Calculated properties

When the (100) face of In2BiO5 [C2/c] (slab thickness = 10.3 Å) is calculated with r2SCAN (remark: doubtful: the cells may differ in a second way, such as a distortion that only some of them made, so their differences needn't come from the stated change), the specific surface energy is 1.20 J/m^2.

When Rh3Pt13 [Amm2] is calculated with PBEsol, the density of states N(E) averaged over approximately EF ± 0.4 eV is 1.556 states/eV per atom.